first transition state of Si-O bond breaking in the aqueous etching of SiO2 by HF (modeled with the Si(OSiH3)2F-OSiH3 cluster), 3 further explicit waters, etchant at 1 mol/L, associative path; at this point: Si-F forms and H transfer | ωB97M-V/SMD//B3LYP-D4 | Wiberg bond index of the Si–O bond to the leaving group: 0.72 | IAO partial charge of the central Si: 1.96 e | IAO charge on the leaving O: -1.01 e | Wiberg bond index (WBI) for the incipient Si–F bond: 0.20
second transition state in the aqueous cleavage of the Si-O bond of Si(OH)3-OHf(OH)3 (a cluster model of a silicate of Hf) by HF with H3O⁺, 3 further explicit waters, etchant at 1 mol/L, its parts already together, associative path; at this point: 2 H transfers | ωB97M-V/SMD//B3LYP-D4 | Wiberg bond index of the Si–O bond to the leaving group: 0.54 | IAO partial charge of the central Si: 1.90 e | IAO charge on the leaving O: -0.90 e
intermediate in the aqueous cleavage of the Si-O bond of Si(OSi(OH)3)(OH)2-OSi(OH)3 (a cluster model of SiO2) by OH⁻, 3 further explicit waters, etchant at 1 mol/L, associative path; at this point: adduct | ωB97M-V/SMD//B3LYP-D4 | Wiberg bond index of the Si–O bond to the leaving group: 0.61 | IAO partial charge of the central Si: 1.86 e | IAO charge on the leaving O: -1.02 e
first intermediate in the aqueous cleavage of the Si-O bond of SiF3-OSi(OH)3 (a cluster model of SiO2) by HF with H3PO4, 3 further explicit waters, etchant at 1 mol/L, its parts already together, associative path; at this point: adduct | ωB97M-V/SMD//B3LYP-D4 | Wiberg bond index of the Si–O bond to the leaving group: 0.69 | IAO partial charge of the central Si: 2.06 e | IAO charge on the leaving O: -1.03 e
third transition state in the aqueous cleavage of the Si-O bond of Si(OH)3-OAl(OH)2(H2O) (a cluster model of a silicate of Al) by HF with H3O⁺, 3 further explicit waters, etchant at 1 mol/L, its parts already together, associative path; at this point: Si-O breaks | ωB97M-V/SMD//B3LYP-D4 | Wiberg bond index of the Si–O bond to the leaving group: 0.20 | IAO partial charge of the central Si: 1.96 e | IAO charge on the leaving O: -0.91 e
second TS in the Si-O bond-breaking reaction of the SiO2 model cluster Si(OSiH3)2F-OSiH3 with H2PO4⁻(aq), 3 further explicit waters, etchant at 1 mol/L, associative path; at this point: Si-O breaks and H transfer | ωB97M-V/SMD//B3LYP-D4 | Wiberg bond index of the Si–O bond to the leaving group: 0.40 | IAO partial charge of the central Si: 1.91 e | IAO charge on the leaving O: -0.90 e
second intermediate in the aqueous cleavage of the Si-O bond of SiF3-OB(OH)3⁻ (a cluster model of borosilicate glass) by water (helped by H3PO4), 3 further explicit waters, etchant at 1 mol/L, associative path; at this point: adduct | ωB97M-V/SMD//B3LYP-D4 | Wiberg bond index of the Si–O bond to the leaving group: 0.65 | IAO partial charge of the central Si: 1.99 e | IAO charge on the leaving O: -0.87 e
second intermediate in the aqueous cleavage of the Si-O bond of Si(OH)3-OH by water, 3 further explicit waters, in pure water, associative path; at this point: adduct | ωB97M-V/SMD//B3LYP-D4 | Wiberg bond index of the Si–O bond to the leaving group: 0.61 | IAO partial charge of the central Si: 1.87 e | IAO charge on the leaving O: -0.86 e